DFT results

Task: estimate the GGA-PBEsol result for P on O's site in monoclinic HfO2 in P21/c (threefold O site, charge +5, P relaxed off the site, like an interstitial beside a vacancy).
Answer: interatomic distance between P and the closest of the hafnium atoms neighboring it or its unrelaxed position 2.55 Å, longitudinal spring constant between phosphorus and its nearest hafnium atom among the neighbors of its relaxed and initial positions 10.0 eV/Å², 4th shortest P···O contact distance among O atoms adjacent to P or to its initial position 2.68 Å, P–O bond-stretching force constant (4th closest O atom among the neighbours of P and of its original site) -0.3 eV/Å², phosphorus–hafnium separation (2nd closest Hf atom neighbouring P or its initial position) 2.77 Å and k_stretch(P–Hf) for the 2nd nearest Hf neighbouring P or its starting site 5.8 eV/Å²